Computed values

Within HISS, Ba2NiCu (11-20) (R3m) (t_film = 8.6 Å) is found to have a density of states within about 0.2 eV of the Fermi level of 0.637 states/eV per atom. Within HSE06, Mg2Y3In (P-3m1) is found to have a density of states within about 0.2 eV of the Fermi level of 0.631 states/eV per atom. VCo2NiSi5 (100) (Imm2) (t_film = 5.6 Å) was studied in LDA, where its density of states within about 0.2 eV of the Fermi level equals 0.563 states/eV per atom. Mg2PtSn (0001) (P6_3/mmc) (t_film = 16.9 Å) was studied in LDA (remark: doubtful), where its density of states within about 0.2 eV of the Fermi level equals 0.310 states/eV per atom. A (001) film of SrCuSn2 (thickness of about 9 Å, with substitution of the outermost Sn by Pb) was studied in HSE12s, where its density of states within about 0.2 eV of the Fermi level equals 0.386 states/eV per atom. YTaAl (100) (P4/nmm) (t_film = 6.1 Å) was studied in HSE12, where its density of states within about 0.2 eV of the Fermi level equals 0.861 states/eV per atom. Ni4Cu5 (100) (I4/mmm) (t_film = 11.2 Å) was studied in HSE06 (remark: doubtful: the cells may be in different spin or electronic states, so their differences needn't come from the stated change), where its density of states within about 0.2 eV of the Fermi level equals 0.239 states/eV per atom, its spin polarisation near the Fermi level equals -15.75 % and its largest spin moment on one atom equals 0.938 μB. VMo (110) (P4/nmm) (t_film = 10.8 Å) was studied in HSE06, where its density of states within about 0.2 eV of the Fermi level equals 0.652 states/eV per atom. Within HSE06, LaPt3Al2 (110) (Cmcm) (t_film = 6.3 Å) is found to have a density of states within about 0.2 eV of the Fermi level of 0.493 states/eV per atom. In3PAs2 (P-3m1) was studied in HISS (remark: doubtful), where its density of states within about 0.2 eV of the Fermi level equals 0.393 states/eV per atom. Within HSE03, Zr4GeC2As (11-20) (P-6m2) (t_film = 5.0 Å) is found to have a density of states within about 0.2 eV of the Fermi level of 0.294 states/eV per atom. Within r²SCAN, Ba3FeSb2O6 (10-10) (P-3m1) (t_film = 15.0 Å) (remark: not the ground state) is found to have a density of states within about 0.2 eV of the Fermi level of 0.319 states/eV per atom and a largest spin moment on one atom of 3.693 μB. Within PBEsol, Fe5CoNi4 (101) (P4/m) (t_film = 8.9 Å) is found to have a density of states within about 0.2 eV of the Fermi level of 0.947 states/eV per atom, a spin polarisation near the Fermi level of -57.14 % and a largest spin moment on one atom of 2.968 μB. Within LDA, HfNb2Mo (P4/mmm) is found to have a density of states within about 0.2 eV of the Fermi level of 1.227 states/eV per atom and a mean Fermi velocity of 4.147 10⁵ m/s. Within r²SCAN, the (100) surface of IrCo (Pnma) (9.1 Å film) is found to have a density of states within about 0.2 eV of the Fermi level of 1.190 states/eV per atom, a spin polarisation near the Fermi level of 6.17 % and a largest spin moment on one atom of 2.073 μB. Within LDA+U, a sheet of NpOI (P4/nmm) (2 layers) (remark: doubtful) is found to have a density of states within about 0.2 eV of the Fermi level of 0.949 states/eV per atom and a spin polarisation near the Fermi level of 100 %.